DFT results

Si–N bond cleavage in SiF3-N(CH3)SiH3 (a cluster model of SiCN) by OH⁻ in aqueous solution, 1 M etchant, 3 more waters treated explicitly, associative channel by r²SCAN-D4/SMD//B3LYP-D4 (remark: this method missed its lab check; the change with temperature is unreliable; ωB97M-V's Si-N barriers are far below those from measured etch rates) → log10 of the per-bond transition state theory rate in s⁻¹ at 80 °C in 1 M etchant 6.1